Computed values

* CaGe2O5 (space group Pbam): DD-r2SCANH calculated width of the largest electronic gap close to E_F 6.295 eV, calculated energy separation between the highest filled and lowest empty states 6.295 eV